Mn₂BiSbO₆ (space group R3), ferromagnetic configuration by PBEsol+U → largest spin moment on one atom 4.177 μB